| Formula | Space group | Case | Method | Remark | Result |
|---|---|---|---|---|---|
| Ti2CN | I4_1/amd | Fe diffusing by the vacancy mechanism, ordered-alloy cell, substitutional defect at Ti as a complex with a Ti monovacancy | r2SCAN meta-GGA | not checked against measurements; activation energies built on it missed their lab check | E_m (3D) 3.78 eV; peak energy of the highest impurity–vacancy exchange step, measured from the most strongly bound impurity–vacancy pair 2.18 eV |
| hexagonal La2O3 | P-3m1 | Ta migration by the interstitial mechanism, path: the lowest for long-range travel within one plane, charge +2 | HSE06 hybrid DFT | not checked against measurements | migration energy ΔE_m 2.32 eV |